{"formula": "monoclinic HfO2(010) between Mo(110) electrodes", "case": "Mo atom (bonded to 1 O at 2.23 Å and 10 Mo at 2.65 to 3.26 Å; 3.1 Å from the defect's centre; in the electrode's outer plane) at H on O's site (1.8 Å into the monoclinic HfO2(010) from the electrode's outer plane) in a stack", "xc": "LAK ΔSCF on r2SCAN geometries", "remark": "atoms' shifts narrowly missed their lab check; one small model of the interface; atoms move off their sites", "core-level Mo 3d5/2 binding energy (from the Fermi level, calibrated to one measured line) [eV]": 228.07, "core-level Mo 3d binding-energy shift (relative to the mean line inside the electrode without the defect) [eV]": -0.11}
{"formula": "MgO", "case": "Ti on the Mg site complexed with Sc on the Mg site, charge +1, spin 1, about C2v symmetry, nucleus: Sc with 6 O at 2.10 to 2.13 Å, part of the defect, 2.88 Å from the atom with the most spin", "xc": "HSE06", "net spin on the atom (in its Voronoi cell) [electrons]": 0.125, "net s spin on the atom (in its PAW sphere) [electrons]": 0.001, "net p spin on the atom (in its PAW sphere) [electrons]": 0.003, "net d spin on the atom (in its PAW sphere) [electrons]": 0.118}